hydroxylated α-cristobalite SiO2(101) (single silanols, 4.9 OH/nm²), N atom (in C8H19MoN2O; bonded to C and Mo) of the adsorbed product of the step O-Mo(NtBu)2(NMe2)* + H2O → O-Mo(NtBu)2(OH)* + HNMe2 (earlier: Mo(NtBu)2(NMe2)2 binds at O-H and loses NMe2 as HNMe2), coverage 0.61 × 10¹⁴ cm⁻² | PBEsol ΔSCF on r²SCAN+rVV10 geometries (remark: not checked against measurements; the product may have lower forms) | core-level N 1s binding-energy shift (relative to N bonded to C and Mo in gaseous Mo(NtBu)2(NMe2)2) 1.34 eV
beta-Si3N4 [P63/m], hafnium incorporated on the silicon sublattice (Hf(Si)), charge 0, atom: N with 2 Si at 1.69 Å and 1 Hf at 1.99 Å, 2.0 Å from the defect | HSE06 ΔSCF on r²SCAN geometries (remark: such values missed their lab check) | N 1s XPS chemical shift vs. the equivalent site in the defect-free crystal -0.84 eV | N 1s core-level shift with respect to the site-averaged pristine bulk value -0.74 eV